DFT (r2SCAN) gives an O atom (bonded to 3 In; 2.92 Å from the defect) at an O vacancy (charge +2; the missing O was bonded to 3 In; nearest metals In at 2.3 Å, In at 2.5 Å, In at 2.7 Å, In at 3.2 Å and Ga at 3.5 Å) in InGaZnO₄ (amorphous, quench rate = 270 K/ps) (remark: such values missed their lab check; a learned potential made the glass) a C_Q(¹⁷O) of 4.99 MHz and an electric field gradient asymmetry parameter of 0.20.

HSE06 on r²SCAN geometries gives an O atom (bonded to 4 In at 2.17 to 2.40 Å) in a-In–Ga–Zn–O with cation ratio In:Ga:Zn = 3:1:1 (quenched sample no. 3, free of defects) (remark: such values missed their lab check; a learned potential made the glass) a C_Q(¹⁷O) of 3.12 MHz.

LAK on r²SCAN geometries gives an O atom (bonded to 2 In, 1 Ga and 1 Zn at 1.86 to 2.28 Å) in a-In–Ga–Zn–O with cation ratio In:Ga:Zn = 1:1:2 (quenched sample no. 4, free of defects) (remark: such values missed their lab check; a learned potential made the glass) a C_Q(¹⁷O) of -3.81 MHz.

HSE06 on r²SCAN geometries gives an O atom (bonded to 3 Ga; 3.67 Å from the defect) at an O vacancy holding one H (charge -1; as H on metal; the missing O was bonded to 3 Ga; nearest metals Ga at 1.6 Å, Ga at 1.6 Å, Ga at 2.1 Å, Ga at 3.3 Å and Ga at 3.4 Å) in amorphous Ga2O3 (remark: such values missed their lab check; a learned potential made the glass; metals trap two of the electrons, and in HSE06 such forms are almost never as stable as charge +1) a C_Q(¹⁷O) of 6.14 MHz.

HSE06 on r²SCAN geometries predicts that an O atom (bonded to 3 In and 1 Zn at 1.98 to 2.23 Å) in a-In–Ga–Zn–O with cation ratio In:Ga:Zn = 3:1:2 (quenched sample no. 2, free of defects) (remark: such values missed their lab check; a learned potential made the glass) has a C_Q(¹⁷O) of 1.41 MHz.

LAK on r²SCAN geometries gives an O atom (bonded to 3 In and 1 Zn; 3.51 Å from the defect) at interstitial H (charge +1; as a hydroxyl; nearest metals In at 2.6 Å, In at 2.6 Å, In at 2.7 Å, In at 2.8 Å and In at 2.8 Å) in amorphous indium-zinc oxide (1:1 In:Zn) (remark: such values missed their lab check; a learned potential made the glass; includes a lasting rearrangement of the glass) a C_Q(¹⁷O) of 1.76 MHz.

LAK on r²SCAN geometries predicts that an O atom (bonded to 3 In and 1 Zn at 2.09 to 2.28 Å) in amorphous indium-zinc oxide (5:1 In:Zn) (quenched sample no. 2, free of defects) (remark: such values missed their lab check; a learned potential made the glass; the sign means little, as η is near 1) has a C_Q(¹⁷O) of 1.69 MHz.

r²SCAN with semicore states gives an O atom (bonded to 2 Ga and 2 Zn at 1.89 to 2.15 Å) in a-In–Ga–Zn–O with cation ratio In:Ga:Zn = 1:3:6 (quenched sample no. 2, free of defects) (remark: such values missed their lab check; a learned potential made the glass) a C_Q(¹⁷O) of 2.85 MHz.

DFT (r2SCAN) predicts that an O atom (bonded to 4 In; 3.24 Å from the defect) at an O vacancy holding one H (charge -1; as H on metal; the missing O was bonded to 3 In; nearest metals In at 1.6 Å, In at 2.1 Å, Ga at 3.1 Å, In at 3.5 Å and In at 3.6 Å) in amorphous indium-gallium oxide (1:1 In:Ga) (remark: such values missed their lab check; a learned potential made the glass; it may ionize in a larger cell; metals trap two of the electrons, and in HSE06 such forms are almost never as stable as charge +1) has a C_Q(¹⁷O) of 2.25 MHz and an electric field gradient asymmetry parameter of 0.74.

HSE06 on r²SCAN geometries gives an O atom (bonded to 2 In and 2 Zn; 3.28 Å from the defect) at an O vacancy holding one H (charge -1; as H on metal; the missing O was bonded to 2 In and 2 Zn; nearest metals Zn at 2.0 Å, In at 2.1 Å, In at 2.3 Å, Zn at 2.4 Å and Ga at 2.7 Å) in amorphous In-Ga-Zn oxide (In:Ga:Zn = 2:1:2) (remark: such values missed their lab check; a learned potential made the glass; it may ionize in a larger cell; metals trap two of the electrons, and in HSE06 such forms are almost never as stable as charge +1; the sign means little, as η is near 1) a C_Q(¹⁷O) of -1.20 MHz.

LAK on r²SCAN geometries predicts that an O atom (bonded to 1 In, 1 Ga and 2 Zn; 3.44 Å from the defect) at an O vacancy (charge 0; the missing O was bonded to 2 Ga and 1 Zn; nearest metals Ga at 1.6 Å, Ga at 1.7 Å, Zn at 1.8 Å, Ga at 3.7 Å and Zn at 3.9 Å) in a-In–Ga–Zn–O with cation ratio In:Ga:Zn = 1:3:2 (remark: such values missed their lab check; a learned potential made the glass) has a C_Q(¹⁷O) of -1.59 MHz.

LAK on r²SCAN geometries gives an O atom (bonded to 2 In and 1 Ga; 3.39 Å from the defect) at an O vacancy holding two H (charge +2; as one H on metal and a hydroxyl; the missing O was bonded to 3 In; nearest metals In at 2.1 Å, In at 2.5 Å, Zn at 2.8 Å, In at 2.9 Å and Zn at 3.4 Å) in a-In–Ga–Zn–O with cation ratio In:Ga:Zn = 4:2:3 (remark: such values missed their lab check; a learned potential made the glass) a C_Q(¹⁷O) of 3.40 MHz.

HSE06 on r²SCAN geometries predicts that an O atom (bonded to 3 In and 1 Zn; 3.20 Å from the defect) at interstitial H (charge -1; as H on metal; nearest metals Zn at 1.6 Å, In at 2.0 Å, In at 3.3 Å, Ga at 3.4 Å and In at 3.6 Å) in a-In–Ga–Zn–O with cation ratio In:Ga:Zn = 2:2:1 (remark: such values missed their lab check; a learned potential made the glass; usually not the lowest form at this charge; includes a lasting rearrangement of the glass) has a C_Q(¹⁷O) of -1.64 MHz.

LAK on r²SCAN geometries predicts that an O atom (bonded to 2 In and 2 Zn; 3.98 Å from the defect) at an O vacancy holding one H (charge -1; as H on metal; the missing O was bonded to 2 In, 1 Ga and 1 Zn; nearest metals In at 1.8 Å, In at 1.9 Å, In at 2.7 Å, In at 3.3 Å and Ga at 3.6 Å) in a-In–Ga–Zn–O with cation ratio In:Ga:Zn = 5:1:3 (remark: such values missed their lab check; a learned potential made the glass; it may ionize in a larger cell; metals trap two of the electrons, and in HSE06 such forms are almost never as stable as charge +1) has a C_Q(¹⁷O) of -1.76 MHz.

LAK on r²SCAN geometries predicts that an O atom (bonded to 2 Ga and 1 Zn at 1.86 to 1.92 Å) in amorphous gallium-zinc oxide (1:1 Ga:Zn) (quenched sample no. 2, free of defects) (remark: such values missed their lab check; a learned potential made the glass) has a C_Q(¹⁷O) of 4.94 MHz.